Simulation summary

HSEsol predicts that orthorhombic GaNdSrO4 (Aem2, No. 39) has a formation energy of -2.9 eV per atom. r2SCAN+rVV10 predicts that trigonal La2Sr2Se5 (P-3m1, No. 164) has a computed least direct gap of 2.46 eV. r2SCAN+U+rVV10 gives triclinic Al16Cu16Si4O41 (P1, No. 1) (remark: the magnetic order is undecided) a magnetic moment of 0.0 μB per atom. r²SCAN gives a (100)-oriented tetragonal Y4ON3 surface (I4/mmm, No. 139) a surface energy of 1.2 J/m². r2SCAN+rVV10 predicts that MgZnBe2Se3S (Pm) has a density of 3.97 g/cm³, an energy above competing phases of 53 meV/atom and a cohesive energy of 3.87 eV/atom. the study of doping limits (r2SCAN, against HSE06's band edges) predicts that CsCuThTe3 (Cmcm) has a p-type doping limit above the valence-band top of -0.15 eV and a n-type doping limit below the conduction-band bottom of 0.29 eV. r²SCAN predicts that a (110)-oriented cubic In4Cd4Pd4IrLi3 surface (P-43m, No. 215) has an adsorption energy of whole CH4 in r2SCAN of -0.06 eV. HSE06 predicts that rhombohedral PtCa4O6 (R-3c, No. 167) has a computed least direct gap of 4.20 eV. r²SCAN gives tetragonal Zn5Pt4 (I4/mmm, No. 139) a shear modulus of 24 GPa and a Young's modulus of 70 GPa. r²SCAN predicts that cubic OsPb2O6 (Fm-3m, No. 225) has a computed band gap of 0.5 eV. r²SCAN predicts that orthorhombic SnPd2Cs (Pmmn, No. 59) has a density of 6.46 g/cm³, a cohesive energy of 3.44 eV/atom and a states at Fermi level of 0.434 per eV per atom. r²SCAN gives Sc3Pb2N2 (R-3m) a largest atomic moment of 0.06 μB, a magnetisation of 0.05 T and a size of the spin polarisation at Fermi level of 21 %. r²SCAN predicts that a (110)-oriented Cu3Au-type InPt3 surface has a work function of 4.7 eV. r²SCAN gives TaWC2 (P63/mmc) a shear modulus of 171 GPa and a Young's modulus of 444 GPa. r²SCAN predicts that rhombohedral Ga2TiMgB3 (R-3m, No. 166) has a magnetic moment of 0.0 μB per atom. r2SCAN+rVV10 gives trigonal CuLu2CsTeSe3 (P3m1, No. 156) a formation energy of -1.5 eV per atom. r²SCAN gives a neutral N monovacancy in trigonal Sc7O6N3 (P-31m, No. 162) (N-rich) a formation energy of 3.6 eV. HSE06 predicts that tetragonal Mg11As4Se5 (I-4m2, No. 119) has a computed band gap of 2.2 eV. r2SCANh gives monoclinic Hf22UMgO24N16 (Pm, No. 6) a volume of 14 Å³ per atom. r²SCAN predicts that rhombohedral cuprous nitrate (R-3c, No. 167) has a shear modulus of 21 GPa and a Young's modulus of 58 GPa. r2SCAN+rVV10 predicts that tetragonal SnInCuSe4 (I-4, No. 82) has a formation energy of -0.5 eV per atom. r²SCAN predicts that a (310)-oriented cubic Sn2K2O3 surface (I213, No. 199) (remark: may be polar) has a surface energy of 0.6 J/m². r²SCAN predicts that a neutral Ba monovacancy in orthorhombic CdMgBaTe3 (Cmcm, No. 63) has a change of the net moment by a vacancy of 0.00 μB. HSE06+D3 gives InGaAl2Sb4 (I-42m) a formation energy of -0.2 eV per atom.